First-principles data

## amorphous ZrSiO4, one H2O molecule, at one cell's bottleneck, in a ring of 2 Zr, 4 Si and 6 O atoms, centred 2.05 Å from the nearest atom of the undisturbed glass, closest contact H to O 1.90 Å, at the transition state
r2SCAN+rVV10 results
remark: a learned potential made the glass; bonds of the glass change; for the intact gas, which may also react with the glass; one of the path's saddles is unconfirmed, so the barrier may be too low; a lower path may be missing
harmonic vibrational frequency of the guest's highest mode with the glass atoms frozen: 3720 cm⁻¹
2nd highest harmonic frequency from the guest-only partial Hessian: 3640 cm⁻¹
3rd highest harmonic frequency of the guest (host atoms fixed): 1640 cm⁻¹
guest harm. vib. freq. (4th highest, glass fixed): 700 cm⁻¹
guest harm. vib. freq. (5th highest, glass fixed): 450 cm⁻¹
guest harm. vib. freq. (6th highest, glass fixed): 410 cm⁻¹

## a-HfAl2O5, one Ar atom, at one cell's bottleneck, in a ring of 4 Al, 1 Hf and 5 O atoms, centred 1.84 Å from the nearest atom of the undisturbed glass, closest contact Ar to O 2.38 Å, at the transition state
r2SCAN+rVV10 results
remark: a learned potential made the glass
harmonic vibrational frequency of the guest's highest mode with the glass atoms frozen: 370 cm⁻¹
2nd highest harmonic frequency from the guest-only partial Hessian: 300 cm⁻¹

## amorphous SiO2 of ordinary density, built by bond switching, one Cl2 molecule, at one cell's bottleneck, in a ring of 7 Si and 7 O atoms, centred 1.94 Å from the nearest atom of the undisturbed glass, closest contact Cl to O 2.66 Å, at the transition state
r2SCAN+rVV10 results
remark: the glass is a bond-switching model
harmonic vibrational frequency of the guest's highest mode with the glass atoms frozen: 530 cm⁻¹
2nd highest harmonic frequency from the guest-only partial Hessian: 250 cm⁻¹
3rd highest harmonic frequency of the guest (host atoms fixed): 240 cm⁻¹
guest harm. vib. freq. (4th highest, glass fixed): 160 cm⁻¹
guest harm. vib. freq. (5th highest, glass fixed): 110 cm⁻¹

## borosilicate glass with an atomic ratio B:Si = 4:15 (modeled as Si30B8O72), one NH3 molecule, static, min.-energy site, 1 cell, d(center–nearest atom) = 2.13 Å in pristine glass, min. contact d(N···B) = 1.66 Å
r2SCAN+rVV10 results
remark: the glass is a bond-switching model
harmonic vibrational frequency of the guest's highest mode with the glass atoms frozen: 3510 cm⁻¹
2nd highest harmonic frequency from the guest-only partial Hessian: 3490 cm⁻¹
3rd highest harmonic frequency of the guest (host atoms fixed): 3390 cm⁻¹
guest harm. vib. freq. (4th highest, glass fixed): 1640 cm⁻¹
guest harm. vib. freq. (5th highest, glass fixed): 1620 cm⁻¹
guest harm. vib. freq. (6th highest, glass fixed): 1350 cm⁻¹

## a-GeS2, one NH3 molecule, static, min.-energy site, 1 cell, d(center–nearest atom) = 1.3 Å in pristine glass, min. contact d(N···Ge) = 1.98 Å
r2SCAN+rVV10 results
remark: a learned potential made the glass
harmonic vibrational frequency of the guest's highest mode with the glass atoms frozen: 3420 cm⁻¹
2nd highest harmonic frequency from the guest-only partial Hessian: 3280 cm⁻¹
3rd highest harmonic frequency of the guest (host atoms fixed): 2960 cm⁻¹
guest harm. vib. freq. (4th highest, glass fixed): 1590 cm⁻¹
guest harm. vib. freq. (5th highest, glass fixed): 1580 cm⁻¹
guest harm. vib. freq. (6th highest, glass fixed): 1320 cm⁻¹

## a-TiSi2O6, one NH3 molecule, at one cell's bottleneck, in a ring of 5 Ti, 7 Si and 12 O atoms, centred 1.95 Å from the nearest atom of the undisturbed glass, closest contact H to O 2.20 Å, at the transition state
r2SCAN+rVV10 results
remark: a learned potential made the glass; a lower path may be missing
harmonic vibrational frequency of the guest's highest mode with the glass atoms frozen: 3550 cm⁻¹
2nd highest harmonic frequency from the guest-only partial Hessian: 3530 cm⁻¹
3rd highest harmonic frequency of the guest (host atoms fixed): 3440 cm⁻¹
guest harm. vib. freq. (4th highest, glass fixed): 1650 cm⁻¹
guest harm. vib. freq. (5th highest, glass fixed): 1610 cm⁻¹
guest harm. vib. freq. (6th highest, glass fixed): 1210 cm⁻¹

## non-crystalline SiOₓ of composition x = 1.75 (Si40O70 cell), one NH3 molecule, static, min.-energy site, 1 cell, d(center–nearest atom) = 2.4 Å in pristine glass, min. contact d(N···Si) = 2.04 Å
r2SCAN+rVV10 results
remark: the glass is a bond-switching model
harmonic vibrational frequency of the guest's highest mode with the glass atoms frozen: 3540 cm⁻¹
2nd highest harmonic frequency from the guest-only partial Hessian: 3530 cm⁻¹
3rd highest harmonic frequency of the guest (host atoms fixed): 3420 cm⁻¹
guest harm. vib. freq. (4th highest, glass fixed): 1630 cm⁻¹
guest harm. vib. freq. (5th highest, glass fixed): 1620 cm⁻¹
guest harm. vib. freq. (6th highest, glass fixed): 1300 cm⁻¹

## a-MgSiO3, one He atom, at one cell's bottleneck, in a ring of 2 Mg, 3 Si and 5 O atoms, centred 1.82 Å from the nearest atom of the undisturbed glass, closest contact He to Mg 1.88 Å, at the transition state
r2SCAN+rVV10 results
remark: a learned potential made the glass
harmonic vibrational frequency of the guest's highest mode with the glass atoms frozen: 590 cm⁻¹
2nd highest harmonic frequency from the guest-only partial Hessian: 540 cm⁻¹

## a-Ga2O3, one Ar atom, at the top of the barrier in one periodic cell's bottleneck, closest contact 2.48 Å between Ar of the gas and Ga of the glass, opening centred 2.05 Å from the nearest atom of the undisturbed structure
r2SCAN+rVV10 results
remark: a learned potential made the glass; bonds of the glass change; one of the path's saddles is unconfirmed, so the barrier may be too low; a lower path may be missing
harmonic vibrational frequency of the guest's highest mode with the glass atoms frozen: 300 cm⁻¹
2nd highest harmonic frequency from the guest-only partial Hessian: 230 cm⁻¹

## a-Zr2Al2O7, one Kr atom, at the top of the barrier in one periodic cell's bottleneck, closest contact 2.59 Å between Kr of the gas and O of the glass, opening centred 0.89 Å from the nearest atom of the undisturbed structure
r2SCAN+rVV10 results
remark: a learned potential made the glass; bonds of the glass change; the gas only turns or shifts at the saddle; a lower path may be missing
harmonic vibrational frequency of the guest's highest mode with the glass atoms frozen: 230 cm⁻¹
2nd highest harmonic frequency from the guest-only partial Hessian: 150 cm⁻¹

## a-In2O3, one He atom, at one cell's bottleneck, in a ring of 5 In and 5 O atoms, centred 1.41 Å from the nearest atom of the undisturbed glass, closest contact He to O 2.04 Å, at the transition state
r2SCAN+rVV10 results
remark: a learned potential made the glass; bonds of the glass change
harmonic vibrational frequency of the guest's highest mode with the glass atoms frozen: 690 cm⁻¹
2nd highest harmonic frequency from the guest-only partial Hessian: 390 cm⁻¹

## a-Nb2O5, one Kr atom, static, min.-energy site, 1 cell, d(center–nearest atom) = 2.71 Å in pristine glass, min. contact d(Kr···O) = 2.90 Å
r2SCAN+rVV10 results
remark: a learned potential made the glass
harmonic vibrational frequency of the guest's highest mode with the glass atoms frozen: 120 cm⁻¹
2nd highest harmonic frequency from the guest-only partial Hessian: 100 cm⁻¹
3rd highest harmonic frequency of the guest (host atoms fixed): 70 cm⁻¹